First-principles data

DFT (PBEsol) predicts that Ti2ZrHfSe8 [Pmm2] (-2% (001) biaxial strain) has a d_max from Se to its first coordination shell of 2.715 angstrom and an out-of-plane strain ε_⊥ for the (001) orientation of 1.209 %.

PBE+D3(BJ) gives VBiS4 [P2/m] (+1% (100) biaxial strain) (remark: doubtful) a largest on-site spin moment of 0.266 Bohr magnetons.

DFT (PBE) gives TiTaRu2 [P4/mmm] a DOS within ~0.2 eV of E_F of 0.776 states/eV per atom and an avg. Fermi velocity v_F of 3.287 10⁵ m/s.

DFT (PBEsol) predicts that AgPF4 [Cmmm] has a volume per atom of 14.7 A^3/atom.

DFT (PBEsol) gives Co3Th [R-3m] a DOS within ~0.4 eV of E_F of 1.449 states/eV per atom, a spin polarization ratio near the Fermi energy of -13.01 % and a largest on-site spin moment of 0.555 Bohr magnetons.

PBE+D3(BJ) predicts that MoVS2Se2 [P-6m2] (+1.2% biaxial strain in the (0001) plane) has a volume per atom of 18.5 A^3/atom.

PBE+U gives Ho2Gd3Ga3 [P63/mcm] a volume per atom of 26.6 A^3/atom.

AM05 predicts that Au2La [P6/mmm] (remark: without LO-TO splitting) has a highest Γ-point phonon frequency of 133 cm^-1.